First-principles data

Cd5S2SeTe2 (11-20) (R3m) (4.3 Å thin film) was studied in vdW-DF-C09, where its ionisation energy equals 5.62 eV. The (101) surface of LaBiOSe2 (P4/nmm) (7.9 Å film) was studied in DFT (PBEsol), where its electron affinity χ equals 4.20 eV. A neutral vacant Ru site (Va_Ru) (site 2 of 2) in Al6Ni2CoRu3 (P-3m1) (36-site supercell) was studied in DFT (PBEsol), where its electronic DOS in a window of about ±0.4 eV centered on the Fermi energy equals 0.298 states/eV per atom. Within WC, HfSiC2 (11-20) (P3m1) (10.1 Å thin film) (remark: doubtful: it includes the strain energy of another functional's geometry) is found to have an E_surf of 1.54 J/m². Within DFT (PBEsol), Mg substituting for Cu in CuGaTe2 (R3m) (1 in 7) is found to have a lattice constant a of 4.306 Å, a lattice parameter c of 20.69 Å, an average distance from the impurity site to the 4 nearest atoms of 2.762 Å and a lattice volume change on a per-atom basis of 2.921 %. Ni2AsBi (P-6m2) was studied in PET-OMat-S (machine-learned potential), where its Voigt–Reuss–Hill shear modulus equals 27.89 GPa, its aggregate Young's modulus Y (VRH) equals 76.95 GPa, its c11 equals 145.0 GPa, its c12 equals 81.95 GPa, its c13 equals 92.70 GPa and its c33 equals 133.7 GPa. Within DFT (PBE), Sn at the In position (Sn_In) in pyrochlore In2Ge2O7 (1/8 substitution) (remark: doubtful: it includes the strain energy of another functional's geometry) is found to have an energy of substitution of 1.04 eV. Within DFT-LDA, TiGeSi (001) (C2/c) (8.7 Å thin film) is found to have a work function φ of 3.96 eV.